* beta-Ir₂CeSi₂: r2SCAN electrons per atom (filled shells, Ce 5d) 2.4, band centre from the Fermi level (filled shells, Ce 5d) -3.00 eV, electrons per atom (filled shells, Ce 4f) 1.1, band centre from the Fermi level (filled shells, Ce 4f) -0.66 eV, electrons per atom (filled shells, Ir 5d) 8.0, band centre from the Fermi level (filled shells, Ir 5d) -3.45 eV
* TlV2SbO8 (Pnma): r2SCAN electrons per atom (filled shells, Tl 6s) 1.9, band centre from the valence band top (filled shells, Tl 6s) -1.58 eV, electrons per atom (filled shells, Tl 6p) 0.4, band centre from the valence band top (filled shells, Tl 6p) -2.34 eV, electrons per atom (filled shells, V 3d) 2.9, band centre from the valence band top (filled shells, V 3d) -2.90 eV
* CaTlP₃O₉ (P6̄c2, #188): r2SCAN electron mass (in the ab plane) 1.3 m_e, electron mass (along c) 0.56 m_e
* Mo₆V₂Ti (C2/m, #12): r2SCAN width of hyperbolic range 0.00 eV, mean interband ε2 from 800 to 2500 nm 60
* Pt₃NbCa₂Ge₄ (P4̄m2, #115): r2SCAN bulk modulus 118 GPa
* NaCl-type radium oxide: r2SCAN gap slope with pressure -48.8 meV/GPa, calculated gap slope with log volume 3.30 eV, calculated least direct gap slope with log volume 3.30 eV, hydrostatic bulk modulus 67.5 GPa
* Ni₇Nb₆ μ phase: r2SCAN nearest neighbours (Ni–Ni) 2.41 Å, nearest neighbours (Nb–Nb) 2.60 Å, nearest neighbours (Nb–Ni) 2.66 Å
* Y₅Si₄ (P4₁2₁2, #92): r2SCAN nearest neighbours (Si–Si) 2.51 Å, nearest neighbours (Y–Si) 2.84 Å
* Pd₆Sb₂P (P6̄2m, #189): r2SCAN interband ε2 (3 eV) 12, interband ε2 (5 eV) 6.3
* Mn₂CoBa₃O₉ (C2/m, #12): r2SCAN+U mean Bader basin volume (Ba) 21.5 Å³, mean Bader basin volume (Co) 6.6 Å³, mean Bader basin volume (Mn) 6.7 Å³, mean Bader basin volume (O) 12.1 Å³
* V₂SiO₄ (Fd3̄m, #227): r2SCAN+U distance to the next valence band of its spin 0.07 eV
* Ca2Ru3Ir2B4 (Fmmm): r2SCAN interband ε2 (0.5 eV) 78, interband ε2 (0.75 eV) 48, interband ε2 (1 eV) 26, interband ε2 (1.25 eV) 26, interband ε2 (1.5 eV) 19, interband ε2 (2 eV) 10
* Zr2Rh3Au (P-3m1): r2SCAN mean Bader basin volume (Zr) 12.5 Å³, mean Bader basin volume (Rh) 18.4 Å³, mean Bader basin volume (Au) 19.6 Å³
* Pr₅GeSi₂ (I4/mcm, #140): r2SCAN resistivity times mean free path along worst axis 48.8 ×10⁻¹⁶ Ω m², spin polarisation of current 28 %
* Pd₃CoGe₄ (Pm, #6): r2SCAN net magnetic moment 0.00 μB per atom
* La2Ir2Au (Immm): r2SCAN (remark: elastically unstable) density 12.6 g/cm³
* SnHgAg₂Se₃S (Cm, #8): r2SCAN+rVV10 electrons per atom (filled shells, Sn 5p) 2.0, electrons per atom (filled shells, Se 4p) 4.7, band centre from the valence band top (filled shells, Se 4p) -2.89 eV, electrons per atom (filled shells, S 3p) 4.8, band centre from the valence band top (filled shells, S 3p) -3.25 eV
* In2(C2O4)(SeO3)2·4H2O (P-1): r2SCAN+rVV10 mean Bader charge (In) 2.08 e, mean Bader charge (H) 0.64 e, mean Bader charge (C) 1.75 e, mean Bader charge (Se) 2.12 e, mean Bader charge (O) -1.22 e
* Tl₆SeI₄ (thallium selenide iodide) (P4/mnc, #128): r2SCAN + SOC valence spin splitting 0.00 meV, valence spin splitting coefficient α 0.00 eV Å, conduction spin splitting 0.00 meV, conduction spin splitting coefficient α 0.00 eV Å
* In₂Pd₂Zr (Pmmn, #59): r2SCAN plasma frequency 3.82 eV, rms Fermi velocity 5.21 ×10⁵ m/s, resistivity times mean free path 18.9 ×10⁻¹⁶ Ω m², lowest plasma frequency 1.99 eV, highest plasma frequency 4.71 eV, resistivity times mean free path along best axis 12.9 ×10⁻¹⁶ Ω m²
* TaSc₃O₇ (Cmcm, #63): r2SCAN mean Bader basin volume (Sc) 8.7 Å³, mean Bader basin volume (Ta) 8.7 Å³, mean Bader basin volume (O) 13.0 Å³
* ScNbRu2 (P4/mmm): r2SCAN colour CIELAB (L*) 81, colour CIELAB (a*) 0.00, colour CIELAB (b*) 1, colour CIELAB (C*) 1
* Hf2ZnIn (I4/mmm): r2SCAN interband ε2 (0.5 eV) 65, interband ε2 (0.75 eV) 39, interband ε2 (1 eV) 21, interband ε2 (1.25 eV) 19, interband ε2 (1.5 eV) 18, interband ε2 (2 eV) 15
* PuSrCl₆ (R3̄, #148): r2SCAN+rVV10 magnetisation 0.20 T
* HfYF₇ (P2₁, #4): r2SCAN shifted to the HSE06 gap onset of direct absorption at 1 per μm 9.54 eV, calculated onset above band gap 0.36 eV, onset of direct absorption at 10 per μm 9.67 eV, direct absorption at 589 nm 0.00 per μm, efficiency of an ideal solar cell 0.5 μm thick by direct absorption 0.0 %
* Mg₆LaGe₂ (P4/mmm, #123): r2SCAN interband ε2 (3 eV) 11, interband ε2 (5 eV) 3.3
* cubic double perovskite barium yttrium ruthenium oxide: r2SCAN mean Bader basin volume (Ba) 22.5 Å³, mean Bader basin volume (Y) 11.7 Å³, mean Bader basin volume (Ru) 9.6 Å³, mean Bader basin volume (O) 13.2 Å³
* Ir₂NiYB₂ (Cmmm, #65): r2SCAN shear modulus 136 GPa, Young's modulus 342 GPa, Poisson ratio 0.26, density 12.2 g/cm³, hydrostatic bulk modulus 237 GPa, universal anisotropy index 0.15
* Sn₄In₅Sr₂ (C2/m, #12): r2SCAN (remark: metallic, and in good metals electrons carry most of the heat) bulk over shear modulus 3.33, longitudinal sound speed 3.00 km/s, transverse sound speed 1.39 km/s, mean sound speed 1.56 km/s, Debye temperature 151 K, minimum lattice thermal conductivity 0.34 W/(m K)
* SrIn₂S₄ (strontium thioindate) (Cmcm, #63): r2SCAN mean Bader basin volume (Sr) 18.1 Å³, mean Bader basin volume (In) 15.6 Å³, mean Bader basin volume (S) 27.6 Å³
* Ti₄SnC₂Bi (P6̄m2, #187): r2SCAN states at the Fermi level 0.58 per eV per atom
* Y4Ni2Ru (C2/m): r2SCAN resistivity times mean free path along worst axis 25.5 ×10⁻¹⁶ Ω m²